1. zinc-blende TaN in F-43m: DFT-r2SCAN (remark: without LO-TO splitting) highest zone-center phonon 365 cm⁻¹
2. TiO2 in #122, lattice parameters set to SnO2 values: DFT-PBEsol (remark: without LO-TO splitting) highest zone-center phonon 976 cm⁻¹; vs measured: unstrained TiO2 (rutile, P42/mnm): highest zone-centre phonon = 826 cm⁻¹ (B2g, highest Raman-active mode)